Simulation summary

B3LYP-D4/C-PCM with no outer waters run on aqueous-phase [WO₂(H₂PO₄)(OH)(H₂O)₂], distorted octahedral, singlet, ligand bound by 1 phosphoryl O, protonated at phosphoryl O ×2; ligand, in any protonation state: phosphate finished: bond length from W to the ligand's phosphoryl O = 2.014 Å, tungsten–oxo bond distance = 1.730 Å, bond distance between tungsten and the hydroxyl oxygen = 1.916 Å, min. W–water bond length = 2.323 Å, largest W–O_w bond distance = 2.339 Å